Calculated properties

Fe3Sc2Si (space group P63/mmc) by PBEsol => lattice parameter a 4.905 Å, cell length c 7.791 Å, density 5.842 g/cm^3, ⟨d_NN⟩ 2.529 Å, minimum nearest-neighbour distance 2.378 Å; vs expt.: a = 4.962, c = 8.079 Å (Mg2Cu3Si type, X-ray diffraction)
Ni2MgSi2 (space group I4/mmm) by r2SCAN => lattice parameter a 3.809 Å, cell length c 9.532 Å
ordered ZnS0.125Se0.875 (space group P1) by r2SCAN => lattice parameter a 6.885 Å, b-axis lattice constant 7.645 Å, cell length c 7.645 Å
CuZr2As4 (space group P-4m2) by r2SCAN => lattice parameter a 3.764 Å, cell length c 9.154 Å
Rh7Sc4Ge6 (space group Im-3m), point defect Bi_Ge, 8.33% Bi doping by r2SCAN => lattice parameter a 8.177 Å, avg. dopant–NN distance (5 neighbors) 2.693 Å, per-atom volume change ΔV/V_0 2.014 %
Ca3LaPd4 (space group P4/mmm), Y substituting for La, 1 in 4 by r2SCAN => lattice parameter a 3.553 Å, cell length c 14.08 Å, avg. dopant–NN distance (8 neighbors) 3.007 Å, per-atom volume change ΔV/V_0 -0.770 %
Cr3Si-type Mo3Si, point defect Hf_Mo, 8.33% Hf doping by r2SCAN => lattice parameter a 4.917 Å, avg. dopant–NN distance (14 neighbors) 2.873 Å, per-atom volume change ΔV/V_0 1.958 %
ordered Ta0.5Nb0.5W (space group P4/mmm) by r2SCAN => lattice parameter a 3.226 Å, cell length c 6.453 Å, density 15.86 g/cm^3, ⟨d_NN⟩ 2.793 Å, minimum nearest-neighbour distance 2.793 Å